Computed values

At the rev-vdW-DF2 on r2SCAN+rVV10 geometries level, the reaction Si-O + NH3 → Si-NH2 + H-O of one molecule with one Si-O bond in Si4O5N2 in non-crystalline form (for one representative 1.62 Å Si–O bond, attacked Si coordinated by 3 O and 1 N, leaving O by 2 Si, Si–O–Si angle 124°) (remark: not checked against measurements; a learned potential made the glass) shows an E(pre-reaction complex) − E(empty glass) − E(free molecule) of -0.18 eV. According to r2SCAN on r2SCAN+rVV10 geometries, the reaction Si-O + H2O → Si-OH + H-O of one molecule with one Si-O bond in SiO2 in non-crystalline form (single typical site: bond length 1.63 Å, Si under attack with 4 O neighbors, departing O with 2 Si neighbors and a bond angle of 126°) (remark: not checked against measurements; a learned potential made the glass) has an E(pre-reaction complex) − E(empty glass) − E(free molecule) of -0.29 eV. At the r2SCAN on r2SCAN+rVV10 geometries level, the reaction Si-O + HF → Si-F + H-O of one molecule with one Si-O bond in amorphous carbon-doped silicon oxide (SiCOH) with a methyl/Si molar ratio of one third (represented by Si30C10O55H30) (single typical site: bond length 1.62 Å, Si under attack with 4 O neighbors, departing O with 2 Si neighbors and a bond angle of 132°) (remark: not checked against measurements; the glass is a bond-switching model) shows an E(pre-reaction complex) − E(empty glass) − E(free molecule) of -0.35 eV. At the r2SCAN+rVV10 level, the reaction Si-N + H2 → Si-H + H-N of one molecule with one Si-N bond in amorphous hydrogenated silicon nitride (SiN:H) with 20 atomic percent hydrogen (simulation cell Si44N62H26) (for one 1.75 Å Si–N bond chosen for its low-energy transition state, attacked Si coordinated by 4 N, leaving N by 3 Si, Si–N–Si angles 116° and 133° to that bond) (remark: not checked against measurements; the glass is a bond-switching model) shows an E(pre-reaction complex) − E(empty glass) − E(free molecule) of 0.05 eV. At the PBE0-D3(BJ) on r2SCAN+rVV10 geometries level, the reaction Si-H + HF → Si-F + H2 of one molecule with one Si-H bond in amorphous Si40C44H60 (SiC:H, [H] = 42 at.%) (one representative 1.48 Å bond, attacked Si coordinated by 1 H and 3 C, leaving H by 1 Si) (remark: not checked against measurements; the glass is a bond-switching model) shows an E(pre-reaction complex) − E(empty glass) − E(free molecule) of -0.29 eV. At the r2SCAN+rVV10 level, the reaction Si-N + H2O → Si-OH + H-N of one molecule with one Si-N bond in Si36N22C28H54 model of a-SiCN:H at 39 at% H (at one reaction site screened for a low transition-state energy, with a 1.77 Å bond, first shell of attacked Si: 2 N and 2 C, of leaving N: 1 H and 2 Si at 116° and 118° from that bond) (remark: not checked against measurements; the glass is a bond-switching model) shows an E(pre-reaction complex) − E(empty glass) − E(free molecule) of -0.44 eV. At the rev-vdW-DF2 on r2SCAN+rVV10 geometries level, the reaction Si-CH3 + HF → Si-F + CH4 of one molecule with one Si-CH3 bond in Si27C18O45H54 model of organosilicate glass (SiCOH) with a methyl-to-silicon ratio of 2:3 (one site picked for a low-lying product, d(Si–C) = 1.84 Å, attacked Si bound to 3 O + 1 C, leaving C to 3 H + 1 Si, ∠Si–C–X = 107°, 112°, 113°) (remark: not checked against measurements; the glass is a bond-switching model) shows an E(pre-reaction complex) − E(empty glass) − E(free molecule) of -0.20 eV. At the r2SCAN on r2SCAN+rVV10 geometries level, the reaction Hf-O + HF → Hf-F + H-O of one molecule with one Hf-O bond in amorphous Hf2Si2O5N2 (at one 2.04 Å bond picked for a low transition state, with the attacked Hf bonded to 2 N and 3 O, and the leaving O to 3 Hf at angles of 100° and 143° to the bond) (remark: not checked against measurements; a learned potential made the glass; the search is unsure in glasses with a metal) shows an E(pre-reaction complex) − E(empty glass) − E(free molecule) of -0.71 eV. According to PBE0-D3(BJ) on r2SCAN+rVV10 geometries, the reaction Si-O + H2 → Si-H + H-O of one molecule with one Si-O bond in amorphous SiO2 network averaging 1/6 OH group per Si atom (model stoichiometry Si36O75H6) (single typical site: bond length 1.62 Å, Si under attack with 4 O neighbors, departing O with 2 Si neighbors and a bond angle of 131°) (remark: not checked against measurements; the glass is a bond-switching model) has an E(pre-reaction complex) − E(empty glass) − E(free molecule) of 0.40 eV. At the PBE0-D3(BJ) on r2SCAN+rVV10 geometries level, the reaction Si-Si + H2O → Si-OH + H-Si of one molecule with one Si-Si bond in amorphous Si52N56H16 (a model of Si-rich SiN:H at 13 at.% H concentration) (at one 2.6 Å Si–Si bond selected for a low-lying TS, attacked centre linked to 2 N and 2 Si, leaving centre to 1 N and 3 Si with its back bonds at 109°, 112° and 126° to that bond) (remark: not checked against measurements; the glass is a bond-switching model) shows an E(pre-reaction complex) − E(empty glass) − E(free molecule) of -0.70 eV. According to r2SCAN+rVV10, the reaction Si-O + H2O → Si-OH + H-O of one molecule with one Si-O bond in PSG with a 1:8 P:Si atomic ratio (modeled as Si32P4O74) (breaking one 1.62 Å bond, chosen for its low saddle-point energy, between an attacked Si with 4 O ligands and a leaving O linking 2 Si at an angle of 132°) (remark: not checked against measurements; the glass is a bond-switching model) has an E(pre-reaction complex) − E(empty glass) − E(free molecule) of -0.63 eV. According to r2SCAN+rVV10, the reaction Si-N + H2O → Si-OH + H-N of one molecule with one Si-N bond in amorphous Si40O40N18C10H14 cell representing SiOCN with 11 at.% H (one site chosen for a low-lying product: 1.75 Å bond, attacked Si with 2 O and 2 N neighbors, leaving N with 3 Si neighbors, angles to the bond 125° and 126°) (remark: not checked against measurements; the glass is a bond-switching model) has an E(pre-reaction complex) − E(empty glass) − E(free molecule) of -0.68 eV. According to r2SCAN+rVV10, the reaction Zr-O + H2O → Zr-OH + H-O of one molecule with one Zr-O bond in Zr2Al2O7 in non-crystalline form (for cleavage of one typical Zr–O bond of length 2.28 Å, Zr center bound to 8 O, departing O bound to 2 Al and 2 Zr, angles at O of 99°, 102° and 135° to the bond) (remark: not checked against measurements; a learned potential made the glass; other bonds change too; the search is unsure in glasses with a metal) has an E(pre-reaction complex) − E(empty glass) − E(free molecule) of 1.81 eV. At the r2SCAN on r2SCAN+rVV10 geometries level, the reaction Si-Si + H2O → Si-OH + H-Si of one molecule with one Si-Si bond in a-Si:H (10% H, H12Si108 cell) (representative site, bond length 2.37 Å, first shell of attacked Si: 4 Si, first shell of leaving Si: 4 Si at 90°, 96°, 116° to the bond) (remark: not checked against measurements; a learned potential made the glass; some cells of the glass have a lower form) shows an E(pre-reaction complex) − E(empty glass) − E(free molecule) of 1.62 eV. At the r2SCAN on r2SCAN+rVV10 geometries level, the reaction Si-O + HF → Si-F + H-O of one molecule with one Si-O bond in amorphous SiO_x (x = 1.5) in a supercell of composition Si44O66 (one representative reaction site, 1.63 Å bond, target Si linked to 3 O and 1 Si, leaving-group O linked to 2 Si at 146° to that bond) (remark: not checked against measurements; the glass is a bond-switching model) shows an E(pre-reaction complex) − E(empty glass) − E(free molecule) of -0.28 eV. According to rev-vdW-DF2 on r2SCAN+rVV10 geometries, the reaction Hf-O + H2 → Hf-H + H-O of one molecule with one Hf-O bond in HfO2 in non-crystalline form (for one 2.35 Å Hf–O bond chosen for its low-energy transition state, attacked Hf coordinated by 6 O, leaving O by 3 Hf, Hf–O–Hf angles 101° and 139° to that bond) (remark: not checked against measurements; a learned potential made the glass; the search is unsure in glasses with a metal) has an E(pre-reaction complex) − E(empty glass) − E(free molecule) of 0.55 eV. According to r2SCAN+rVV10, the reaction Si-O + H2O → Si-OH + H-O of one molecule with one Si-O bond in methylated silica glass (SiCOH) with equal numbers of methyl groups and Si atoms (simulation cell Si22C22O33H66) (for one representative 1.63 Å Si–O bond, attacked Si coordinated by 3 O and 1 C, leaving O by 2 Si, Si–O–Si angle 148°) (remark: not checked against measurements; the glass is a bond-switching model) has an E(pre-reaction complex) − E(empty glass) − E(free molecule) of -0.30 eV. At the rev-vdW-DF2 on r2SCAN+rVV10 geometries level, the reaction Ge-O + HF → Ge-F + H-O of one molecule with one Ge-O bond in GeO2 in non-crystalline form (breaking one 1.73 Å bond, chosen for its low saddle-point energy, between an attacked Ge with 4 O ligands and a leaving O linking 2 Ge at an angle of 130°) (remark: not checked against measurements; a learned potential made the glass) shows an E(pre-reaction complex) − E(empty glass) − E(free molecule) of -0.50 eV. According to r2SCAN+rVV10, the reaction Si-H + H2O → Si-OH + H2 of one molecule with one Si-H bond in Si46N32C26H28 model of a-SiCN:H at 21 at% H (at one 1.49 Å bond picked for a low transition state and for a low product, with the attacked Si bonded to 1 H and 3 N, and the leaving H to 1 Si) (remark: not checked against measurements; the glass is a bond-switching model; this glass's gap and easiest reactions may be those of defects) has an E(pre-reaction complex) − E(empty glass) − E(free molecule) of -0.70 eV. According to r2SCAN+rVV10, the reaction Si-O + HCl → Si-Cl + H-O of one molecule with one Si-O bond in amorphous silicon oxycarbide with 9% C and no H (modelled as Si42C10O64) (at one 1.63 Å bond picked as typical, with the attacked Si bonded to 4 O, and the leaving O to 2 Si at an angle of 134° to the bond) (remark: not checked against measurements; the glass is a bond-switching model) has an E(pre-reaction complex) − E(empty glass) − E(free molecule) of 0.92 eV. According to rev-vdW-DF2 on r2SCAN+rVV10 geometries, the reaction Si-O + HF → Si-F + H-O of one molecule with one Si-O bond in borophosphosilicate glass with three B and two P to 14 Si (modelled as Si28B6P4O75) (at one 1.61 Å bond picked for a low product, with the attacked Si bonded to 4 O, and the leaving O to 1 B and 1 Si at an angle of 130° to the bond) (remark: not checked against measurements; the glass is a bond-switching model) has an E(pre-reaction complex) − E(empty glass) − E(free molecule) of -0.18 eV. According to r2SCAN+rVV10, the reaction Si-O + H2O → Si-OH + H-O of one molecule with one Si-O bond in amorphous CaMgSi2O6 (at one 1.7 Å bond picked for a low transition state, with the attacked Si bonded to 5 O, and the leaving O to 2 Si at an angle of 126° to the bond) (remark: not checked against measurements; a learned potential made the glass; other bonds change too; the search is unsure in glasses with a metal) has an E(pre-reaction complex) − E(empty glass) − E(free molecule) of -0.67 eV. At the rev-vdW-DF2 on r2SCAN+rVV10 geometries level, the reaction Si-F + H2 → Si-H + HF of one molecule with one Si-F bond in amorphous Si36F8O68 representing fluorosilicate glass (SiOF) with 7 at.% F (for a single 1.58 Å bond judged typical, the attacked silicon binding fluorine at 1.58 Å and three oxygen atoms at 1.60, 1.61 and 1.61 Å, the leaving fluorine binding 1 Si) (remark: not checked against measurements; the glass is a bond-switching model) shows an E(pre-reaction complex) − E(empty glass) − E(free molecule) of -0.11 eV. At the PBE0-D3(BJ) on r2SCAN+rVV10 geometries level, the reaction Ti-O + H2 → Ti-H + H-O of one molecule with one Ti-O bond in TiO2 in non-crystalline form (breaking one 1.83 Å bond, chosen for its low saddle-point energy, between an attacked Ti with 6 O ligands and a leaving O linking 2 Ti at an angle of 146°) (remark: not checked against measurements; a learned potential made the glass; the search is unsure in glasses with a metal) shows an E(pre-reaction complex) − E(empty glass) − E(free molecule) of 0.24 eV.